According to GGA-PBEsol, Si3Ge2Sn [I-4m2, No. 119] (remark: doubtful: the gap is so narrow that the bands may be crossed or inverted) has a calculated smallest direct gap of 0.129 eV.

At the PET-OMAD-S (machine-learned potential) level, Ti substituting for Zr (15-fold site) in Zr5Ge3 [P63/mcm] (1 in 20) shows a substitution energy of 0.57 eV.